Computed values

Within r2SCAN+rVV10, the reaction OH* + triazole → C2H2N3* + H2O (triazole = 1,2,4-triazole) on methyl-functionalized amorphous SiO2 (model of SiOCH) with 2.8 Si-CH3/nm² and 1.4 OH/nm² (1.45 nm² cell) (remark: not checked against measurements; one patch of a glass that a learned potential made; the slab may have a lower form) is found to have a reaction energy (from the separated reactants to the adsorbed products) of 0.23 eV, a reaction energy (from the separated reactants to the separated products) of 0.44 eV and a desorption energy of the gaseous product of 0.21 eV.
The reaction SiHCl3(g) → SiHCl2* + Cl* (dissociative adsorption; SiHCl2 goes to the C atom and Cl to the Si atom) at an atom of a step's edge and a top atom bonded to it (bare Si and bare C) on otherwise H-terminated 4H-SiC(000-1) with bilayer steps (2.62 nm² cell) was studied in transition-state theory on rev-vdW-DF2//r2SCAN+rVV10 (remark: r2SCAN+rVV10 missed its lab check on barriers), where its log10 of the rate of crossing the barrier in s⁻¹ (from the gas at 1 Torr, per free site, 1100 °C) equals 2.6, its log10 of the rate of crossing the barrier in s⁻¹ (from the gas at 1 Torr, per free site, 1350 °C) equals 2.5 and its log10 of the rate of crossing the barrier in s⁻¹ (from the gas at 1 Torr, per free site, 1600 °C) equals 2.4.
Within RPBE, Ge on Ni's site in Ni [Fm-3m] (remark: this method missed its lab check) is found to have an isotropic principal value of the elastic dipole (positive if it expands the crystal) of 2.4 eV.
Within PBEsol Born charges, the cell's unreacted Ge-H bonds (15, held in place) around the step GeH3* → GeH* + H2(g) (at the two atoms of one dimer (Ge-GeH3 and Ge-H)) on otherwise H-covered Ge(001)-2×1 (2.6 nm² cell) (remark: not checked against measurements; rough, from few k-points) is found to have a summed infrared intensity of their stretches (before the step, field normal to the surface) of 329 km/mol.
Al6Re [Cmcm, orthorhombic] was studied in TASK (remark: not checked against measurements), where its ballistic conductance per area (across the (111) plane) equals 0.253 ×10¹⁵ S/m² and its ballistic conductance per area (mean over all planes) equals 0.257 ×10¹⁵ S/m².
ZrO2:Gd (Pca2₁, 6.25% cation-site substitution, 1.56% of O sites vacant for charge balance) ((001) film at -1% biaxial strain, one quasi-random Zr30Gd2O63 cell, uniform polarization reversal with the polar and spacer layers swapping roles) was studied in r2SCAN+rVV10, where its mean travel of the anions relative to the cations equals 0.533 Å and its effective charge of an anion over its travel equals -2.03 e.
ZrO2:Ba (Pca2₁, 6.25% cation-site substitution, 3.12% of O sites vacant for charge balance) (stress-free, one quasi-random Zr30Ba2O62 cell) was studied in r2SCAN+rVV10 (remark: not checked against measurements), where its mean optical permittivity equals 4.98.
Within HSE06 on r2SCAN geometries, a Zn atom (bonded to 4 O; 3.91 Å from the defect) at an O vacancy holding two H (charge 0; as two H on metals; the missing O was bonded to 2 In and 2 Zn; nearest metals Zn at 2.1 Å, Zn at 2.2 Å, In at 2.2 Å, In at 2.5 Å and Zn at 3.5 Å) in amorphous multicomponent oxide with In, Ga and Zn cations in a mole ratio of 1:1:2 (remark: such values missed their lab check; a learned potential made the glass) is found to have a quadrupole coupling C_Q of ⁶⁷Zn of -12.1 MHz.
Within HISS, V_O defect in the interface region of a-HfO2 on a-In3GaZn2O8 (5.5 Å into the amorphous HfO2 from interface 1, at a site bonded to 4 Hf, Fermi level at the VBM of amorphous In3GaZn2O8, against O2 molecules) (remark: one site in one model; a nearby site is lower; a lower state of another sort isn't counted; a lower structure may be missing; not checked against measurements) is found to have a formation energy (charge +2) of -1.20 eV.
Within DFT (r2SCAN), Mo [Im-3m, cubic] (in tension along [211], other stresses relaxed) is found to have a transverse strain (perpendicular to the load and to [01-1], at 1% tensile strain) of -0.4 %, a transverse strain (perpendicular to the load and to [01-1], at 2.5% tensile strain) of -0.8 %, a transverse strain (perpendicular to the load and to [01-1], at 5% tensile strain) of -1.5 %, a transverse strain (perpendicular to the load and to [01-1], at 7.5% tensile strain) of -2.1 %, a transverse strain (perpendicular to the load and to [01-1], at 10% tensile strain) of -2.5 % and a transverse strain (perpendicular to the load and to [01-1], at 12.5% tensile strain) of -3.0 %.
An In atom (bonded to 5 O and 1 H; to 5 O without the defect; 1.91 Å from the defect) at interstitial H (charge -1; as H on metal; nearest metals In at 1.9 Å, In at 1.9 Å, In at 2.5 Å, In at 2.8 Å and Zn at 3.3 Å) in amorphous multicomponent oxide with In, Ga and Zn cations in a mole ratio of 5:1:3 was studied in DFT (r2SCAN) (remark: not checked against measurements; a learned potential made the glass; usually not the lowest form at this charge; without the cell's charged background, about 0.2 eV higher per unit of positive charge; with the core hole its sign may differ), where its initial-state In 1s binding-energy shift (relative to its element's mean in the defect-free film) equals -0.46 eV and its initial-state In 1s binding-energy shift (relative to the same atom without the defect) equals -0.22 eV.
Within PBE0-D3(BJ)/SMD//B3LYP-D4, neutral In–N bond hydrolysis in In(OH)F(H2O)–NHIn(OH)2(H2O) (InN cluster model) in water (3 further explicit waters, in pure water, hydrolysis) (remark: this method missed its lab check; includes the metal's uptake of water; the metal may hold too few waters; forms with a further bridge, which can be much lower, were left out) is found to have a Gibbs energy of the reactant complex relative to the separated reactants (25 °C) of -26.9 kJ/mol, a Gibbs energy of the transition state relative to the separated reactants (In-N breaks, 25 °C) of 36.3 kJ/mol and a Gibbs energy of the product complex relative to the separated reactants (25 °C) of -41.9 kJ/mol.
SiH(NMe2)3 adsorbed on bare Ti(0001) (coverage 0.84 per nm², reacted: split into SiC6H17N3 (on Ti) and 2 × H (on Ti), 1 Si-H and 1 C-H bonds opened) was studied in vdW-DF2 (remark: the same calculation in r2SCAN+rVV10 missed its lab check; other products may be lower), where its reactive adsorption energy from the gas (negative if exothermic) equals -3.24 eV.
Within ωB97M-V/SMD//B3LYP-D4, the fourth transition state in the aqueous cleavage of the Si-O bond of SiF3-OSiH3 (a cluster model of SiO2) by NH3 (3 further explicit waters, etchant at 1 mol/L, associative path; at this point: Si-O breaks) is found to have a Si-O Wiberg bond order (bond to the leaving group) of 0.07, an intrinsic atomic orbital charge on the central Si of 2.00 e and an intrinsic atomic orbital charge on the leaving O of -0.91 e.
Within CCSD(T)//ωB97X-D3(BJ), the gas-phase dissociative ionization e⁻ + SnMeBr2 → SnBr2 + CH3⁺ + 2 e⁻ (remark: not checked against measurements) is found to have a thermochemical threshold energy at 0 K of 10.78 eV.
the Ag_4 cluster on α-Al2O3(0001) hydroxylated with 15.3 bridging OH per nm² (unreacted with the surface) was studied in rev-vdW-DF2 (remark: the same calculation in r2SCAN+rVV10 missed its lab check; the flat form isn't level), where its energy of the heaped or upright form less the flat-lying form equals -0.18 eV.
Within rev-vdW-DF2, In_5 cluster supported on a WSe2 monolayer (unreacted with the surface) (remark: the same calculation in r2SCAN+rVV10 missed its lab check; a larger cell may hold a lower, longer shape) is found to have an energy of the heaped or upright form less the flat-lying form of 0.03 eV.
The O–vacancy complex in Pd [Fm-3m, cubic] (vacancies in equilibrium, under 1 bar each of H2O and H2, if no compound forms) was studied in DFT (r2SCAN) (remark: not checked against measurements; run without spin, though r2SCAN would give the crystal moments), where its log10 of the solubility in O atoms per host atom (100 °C) equals -45.2, its log10 of the solubility in O atoms per host atom (400 °C) equals -25.5 and its log10 of the solubility in O atoms per host atom (800 °C) equals -16.2.
Within RPBE, O_i at the (211) twin in C11b MoSi2 (one solute atom per 0.85 nm²) (remark: not checked against measurements) is found to have a Rice-Wang change in the work of separation per solute atom (negative if embrittling) (solute left where the cleavage finds it) of -1.98 eV.
An O atom (bonded to 4 In at 2.13 to 2.22 Å) in In2O3 in the amorphous state (defect-free, quenched sample 2) was studied in LAK on r2SCAN geometries (remark: such values missed their lab check; a learned potential made the glass), where its quadrupole coupling C_Q of ¹⁷O equals 1.06 MHz.
A Ga atom (bonded to 5 O at 1.89 to 2.04 Å) (the higher in coupling of 2 such) in Ga2O3 in the amorphous state (defect-free, quenched sample 3) was studied in HSE06 on r2SCAN geometries (remark: such values missed their lab check; a learned potential made the glass), where its quadrupole coupling C_Q of ⁷¹Ga equals 22.8 MHz.
Within rev-vdW-DF2//r2SCAN+rVV10, the reaction [C6H7N]* + Ru(tmm)(CO)3 → [C6H7N]Ru(tmm)(CO)2* + CO (Ru(tmm)(CO)3 = tricarbonyl(trimethylenemethane)ruthenium) at a full inhibitor layer of aniline (bound by aniline → aniline*; 1.8 per nm²) on clean (111) facet of Pt (1.67 nm² cell) (remark: not checked against measurements) is found to have a reaction energy (from the separated reactants to the adsorbed products) of -1.44 eV.
The etch reaction CoCl2(s) + HBr(g) → CoClBr(g) + HCl(g) of CoCl2 in its bulk form [R-3m] was studied in rev-vdW-DF2//r2SCAN+rVV10 (remark: only r2SCAN+rVV10 has a lab check's verdict), where its overall reaction energy per atom removed equals 1.76 eV.
thermal ALD of PtSi on Si-terminated PtSi(011) (axes b < a < c) from PtCl2(CO)2, then SiH4 (doses: 10 Pa for 2 s then 100 Pa for 10 s, with 5 s purges) was studied in a mean-field microkinetic model on rev-vdW-DF2 (worse than guessing on published processes) (remark: this model missed its lab check; growth from the precursor alone may be false; the model has no sink for the precursor's carbon, so any that stays limits growth; some by-products' volatility is assumed; saturation is unsure, as dense layers rebuild the surface; self-limited growth; the amount may depend on the film's assumed reach), where its net Pt growth per cycle (300 °C) equals 9.6 atoms/nm², its net Si growth per cycle (300 °C) equals 9.6 atoms/nm², its net Pt growth per cycle (400 °C) equals 18 atoms/nm² and its net Si growth per cycle (400 °C) equals 18 atoms/nm².
a free-standing (101) slab of tetragonal (P42/nmc) ZrO2 with 3 cation layers (indexed on a 3.6 × 3.6 × 5.2 Å cell, with 4 × (O replaced by 2 F) on each face per 45 Å² cell) was studied in r2SCAN+rVV10 (remark: the same calculation in HSE06 missed its lab check; it may have no barrier to the lower form; only metastable; the k-mesh can miss a band edge), where its ionisation energy (from the bulk band edge, mean of both faces) equals 10.29 eV.
A gain peak (mostly the rock of CH3 bonded to N) in the infrared difference spectrum (after less before, reacting groups only, field normal to the surface, 20 cm-1 line width) of the step O-H* + Hf(NEtMe)4 → O-Hf(NEtMe)3* + HNEtMe on Si(100)-(2×1):H,OH (one of each per dimer, OH at the same end of every dimer in a row) (1.2 nm² cell) was studied in r2SCAN+rVV10 (remark: the product may have lower forms), where its harmonic wavenumber equals 1255 cm-1.
Within r2SCAN+rVV10, an N atom (in H4NSi3; bonded to 3 Si) of reacted trisilylamine (split into H4NSi3 (on Al and Ru) and 5 × H (on Ru)) on clean (110) surface of RuAl (coverage 1.00 per nm²) (remark: other products may be lower) is found to have a bond length N-Si of 1.77 Å and a height above the adsorbate-free surface's top heavy atom of 2.4 Å.
Within hybrid DFT (HSE06), Si on F's site in CaF2 [Fm-3m] (remark: an unsure finite-size correction; the host's gap may be too narrow) is found to have a transition level above valence band (+5/+3) of 4.50 eV and a transition level below conduction band (+5/+3) of 4.94 eV.
Within ωB97M(2)//PBE0-D3(BJ), the gas-phase reaction SnH2I2 → SnH2I + I is found to have a bond dissociation enthalpy at 298 K of 262.6 kJ/mol.
the reaction 2 NiCp2(g) + 2 SiHCl3(g) + 2 H2(g) → Ni2Si(s) + SiCl4(g) + 4 CpH(g) + 2 HCl(g) was studied in rev-vdW-DF2 (remark: this method missed its lab check, putting depositions too far uphill), where its electronic reaction energy equals -1.97 eV, its reaction free energy with each gas at 1 bar (200 °C) equals -2.49 eV, its reaction free energy with each gas at 1 bar (300 °C) equals -2.65 eV and its reaction free energy with each gas at 1 bar (400 °C) equals -2.79 eV.
the gas-phase dissociative ionization e⁻ + WClBr3 → WBr3⁺ + Cl + 2 e⁻ was studied in B2GP-PLYP-D3(BJ)//ωB97X-D3(BJ) (remark: not checked against measurements; a ground state's spin is unsure), where its thermochemical threshold energy at 0 K equals 11.83 eV.
Within transition-state theory with Eckart tunneling on PBE0-D3(BJ)//ωB97X-D3(BJ), the gas-phase reaction Hf(CH3)2Cp2 + cyclo[CH2SiH2CH2SiH2] → Hf(CH2SiH2CH2SiH2(cyclo[CHCHCHCHCH]))(CH3)2Cp (second reactant: a molecular model of a carbosilane ring of two Si; surface modeled: a low-k organosilicate) (remark: not checked against measurements; another of the model's groups binds in the highest saddle, which may lie too low; part of the path wasn't followed, so the barrier may be higher) is found to have a log10 of the rate constant in cm³ molecule⁻¹ s⁻¹ (100 °C, high-pressure limit) of -43.7, a log10 of the rate constant in cm³ molecule⁻¹ s⁻¹ (200 °C, high-pressure limit) of -37.9, a log10 of the rate constant in cm³ molecule⁻¹ s⁻¹ (300 °C, high-pressure limit) of -34.0 and a log10 of the rate constant in cm³ molecule⁻¹ s⁻¹ (400 °C, high-pressure limit) of -31.3.